Computed values

YCF7 (space group P2_1) by PET-MAD, harmonic, on a structure that the potential relaxed and DFT didn't → lowest zone-center optical phonon frequency (MLIP, imaginary shown as negative) 4 cm^-1, highest Γ-point phonon frequency without LO-TO splitting (machine-learning potential) 1272 cm^-1, phonon ω_min over cell-doubling q (ML potential, < 0 if imaginary) -4 cm^-1, phonon ω_max (MLIP) 1286 cm^-1